Computed values

1. Si(110) with a single hydrogen atom chemisorbed on each first-layer silicon atom, etch step (*Si)(*SiH)SiF2 + HF(g) + H2O(g) → (*Si)SiF3 + *SiH2 + H2O(g) (HF breaking the Si-Si chain bond, with H2O as the proton's relay; once the site has reacted with 1 HF), 1.25 nm² cell: r2SCAN+rVV10 (remark: its k-points omit Γ, so the gap may be too wide) lowest unoccupied energy level of the slab relative to vacuum after the reaction step and removal of any gaseous product -3.65 eV
2. low-cristobalite SiO2(101) carrying 4.9 single silanol (≡Si–OH) sites per nm², etch step (*O)3Ge(OH) + HF(g) → (*O)3GeF + H2O(g) (HF replacing OH; Ge in place of the reacting Si atom), 1.63 nm² cell: HSE06-D3(BJ)//r2SCAN+rVV10 lowest unoccupied energy level of the slab relative to vacuum after the reaction step and removal of any gaseous product -1.67 eV
3. Ge(110) with a single hydrogen atom chemisorbed on each first-layer germanium atom, etch step (*Ge)(*GeH)2GeH + HF(g) + NH3(g) → (*Ge)(*GeH)2GeF + H2(g) + NH3(g) (HF replacing H, with NH3 as the proton's relay), 1.36 nm² cell: HSE06-D3(BJ)//r2SCAN+rVV10 (remark: its k-points omit Γ, so the gap may be too wide) lowest unoccupied energy level of the slab relative to vacuum after the reaction step and removal of any gaseous product -2.88 eV
4. (001)-oriented silicon with a chemisorbed hydrogen adlayer (2×1 reconstruction), reaction Si2Cl6(g) + H* → SiCl3* + SiHCl3(g) (exchange with a surface group; the two bonds swap partners) at a surface Ge atom next to Si, 2.36 nm² cell: HSE06-D3(BJ)//r2SCAN+rVV10 (remark: its k-points omit Γ, so the gap may be too wide) slab LUMO energy relative to vacuum after the reaction step (any gaseous product removed) -3.36 eV
5. (0001) surface of β-Si3N4 terminated by OH (6.0 nm⁻²) and NH (6.0 nm⁻²), etch step (*N)2(*NH)SiF + HF(g) + H2O(g) → (*N)2SiF2···*NH2 + H2O(g) (HF adding across the Si-N back bond (to *NH), with H2O as the proton's relay), 1.50 nm² cell: r2SCAN+rVV10 (remark: one edge is a state of the slab's back; the surface is metastable, as it has a lower form) lowest unoccupied energy level of the slab relative to vacuum after the reaction step and removal of any gaseous product -1.82 eV
6. 4H-SiC(000-1) surface with each topmost C atom terminated by one H atom, etch step (*Si)3CH + H2O(g) → (*Si)3C(OH) + H2(g) (H2O replacing H), 0.98 nm² cell: HSE06-D3(BJ)//r2SCAN+rVV10 (remark: on the hexagonally stacked one of this polytype's two terraces) lowest unoccupied energy level of the slab relative to vacuum after the reaction step and removal of any gaseous product -1.25 eV